Calculated properties

Formula & Space group & System & Method & Result \\
\hline
tetragonal Ta-Ag-Pt compound Ta$_2$AgPt$_5$ & P4/mmm & - & PBEsol & DOS within ~0.2 eV of E$_F$ 0.402 states/eV per atom; Hill shear modulus 111.9 GPa; modulus of elasticity (Hill average) 295.5 GPa; elastic constant C$_{11}$ 363.6 GPa; elastic constant C$_{12}$ 239.7 GPa; elastic constant C$_{13}$ 214.7 GPa \\
rhombohedral Y$_2$PdTe (yttrium palladium telluride) & R$\bar{3}$m & - & GAM & DOS within ~0.2 eV of E$_F$ 0.688 states/eV per atom; ⟨v$_F$⟩ 3.388 10⁵ m/s; isotropically averaged Drude plasma energy 2.963 eV; free-carrier plasma energy in the ab plane 2.790 eV; bare c-axis plasma frequency ω$_p$,c 3.281 eV; directionally averaged resistivity–mean free path product 23.13 10⁻¹⁶ Ω m² \\
tetragonal nickel germanide & P4/nmm & -4.5% (110) biaxial strain, out-of-plane dimension fixed & r2SCAN & DOS within ~0.2 eV of E$_F$ 0.276 states/eV per atom; ⟨v$_F$⟩ 6.220 10⁵ m/s; elastic strain energy 80.26 meV per atom; average in-plane normal stress (+ tensile, − compressive) -25.23 GPa \\
trigonal Sn$_3$Se$_4$Te$_2$ & P$\bar{3}$m1 & fixed Pt$_3$Se$_4$Te$_2$ cell & r2SCAN+rVV10 & DOS within ~0.2 eV of E$_F$ 0.281 states/eV per atom \\
Zr3CoNi2Al3 & P-62m & - & HSE06 & DOS within ~0.2 eV of E$_F$ 0.468 states/eV per atom \\
tetragonal Hf-Au-Ag compound Hf$_2$Au$_3$Ag & P4mm & - & HSE06 & DOS within ~0.2 eV of E$_F$ 0.341 states/eV per atom \\
A15 V3Ga & Pm-3n & +3% biaxial strain in the (001) plane & HSE06 & DOS within ~0.2 eV of E$_F$ 0.873 states/eV per atom; elastic strain energy 0.580 meV per atom; average in-plane normal stress (+ tensile, − compressive) 4.174 GPa \\
rhombohedral MgCdCu$_2$O$_4$ (magnesium cadmium copper oxide) & R3m & - & r2SCAN+rVV10 & DOS within ~0.2 eV of E$_F$ 0.359 states/eV per atom; spin polarisation of the electronic states near the Fermi level -77.99 %; highest spin moment of any atom 0.650 Bohr magnetons \\
Ta4AlW5 & P4/mmm & - & PBEsol & DOS within ~0.2 eV of E$_F$ 0.725 states/eV per atom; Hill shear modulus 90.25 GPa; modulus of elasticity (Hill average) 241.9 GPa; elastic constant C$_{11}$ 372.5 GPa; elastic constant C$_{12}$ 195.4 GPa; elastic constant C$_{13}$ 180.7 GPa \\
D019 WCo$_3$ & P6$_3$/mmc & -3% isotropic strain within the (0001) plane & LDA (VWN) & DOS within ~0.2 eV of E$_F$ 1.034 states/eV per atom; highest spin moment of any atom 0.000 Bohr magnetons \\
Ti2ZnGa3 & R-3m & on the lattice of Zr2ZnGa3 & HSE12s+SOC & DOS within ~0.2 eV of E$_F$ 0.474 states/eV per atom \\
YMn2Ga2C & P4/mmm & -2% uniaxial strain along [100] & HISS & DOS within ~0.2 eV of E$_F$ 0.291 states/eV per atom; spin polarisation of the electronic states near the Fermi level -7.88 %; highest spin moment of any atom 3.514 Bohr magnetons; elastic strain energy 4.010 meV per atom; applied uniaxial stress (σ > 0 for tension) -4.035 GPa \\